DFT results

r2SCAN meta-GGA predicts that Ta substituting for Zr in D023 ZrAl3 (I4/mmm) (12.5% Ta) has a density of states within about 0.4 eV of the Fermi level of 0.259 states/eV per atom.

DFT (PBE) predicts that a neutral Nb-on-Ta antisite (3-fold site) in Ta2NbN3 (P-6) (36-atom cell) has a density of states within about 0.4 eV of the Fermi level of 0.124 states/eV per atom.

r2SCAN meta-GGA gives Li(Co)[0] (site 1 of 2) in LiCo₂ (P6₃/mmc, #194) (supercell of 36 atoms) a density of states within about 0.4 eV of the Fermi level of 0.632 states/eV per atom, a spin polarisation near the Fermi level of -61.79 %, a net spin moment of the cell of 38.21 μB and a largest spin moment on one atom of 1.985 μB.

r2SCAN meta-GGA gives MnP-type WP a density of states within about 0.4 eV of the Fermi level of 0.437 states/eV per atom.

DFT (PBEsol) predicts that P(As) in ThCr2Si2-type BaNi₂As₂ (dopant: P, 25%) has a density of states within about 0.4 eV of the Fermi level of 0.697 states/eV per atom.

DFT (PBEsol) predicts that V(Au)[0] in AuBe (P2₁3, #198) (supercell of 32 atoms) (remark: doubtful: the average over energy may be far from the value at the Fermi level itself, and can even change the other way) has a density of states within about 0.4 eV of the Fermi level of 0.261 states/eV per atom.

r2SCAN+D4 predicts that La(Ba) in Ba₃N (P6₃/mcm, #193) (site fraction 1/18) has a density of states within about 0.4 eV of the Fermi level of 0.828 states/eV per atom.

DFT-LDA gives Ti3VAl2C2 (P3m1) a density of states within about 0.4 eV of the Fermi level of 0.465 states/eV per atom.

r2SCAN meta-GGA gives Sn₄S₅Te₂Se (Cm, #8) a density of states within about 0.4 eV of the Fermi level of 0.110 states/eV per atom.

WC gives C substituting for N (site 1 of 3) in Hf3ZrN4 (Pmmm) (25% C) a density of states within about 0.4 eV of the Fermi level of 0.278 states/eV per atom.

SCAN predicts that Ni(Si)[0] (next to 1 Ni, 3 Pt and 5 Ti) in Ti₂PtNiSi₂ (Pmn2₁, #31) (supercell of 24 atoms) has a density of states within about 0.4 eV of the Fermi level of 0.580 states/eV per atom.

AM05 predicts that P(Sn) (site 2 of 2) in Ge₂Sn (P3m1, #156) (site fraction 1/8) has a density of states within about 0.4 eV of the Fermi level of 0.133 states/eV per atom.